ordered Sn0.5Ge0.25Si0.25 (P3m1)
functional: DFT-LDA
density of states within about 0.4 eV of the Fermi level: 0.261 states/eV per atom

(100)-oriented MgCdHg3S5 surface (Imm2), 6.2 Å thick layer
functional: DFT (PBEsol)
ionization potential: 5.44 eV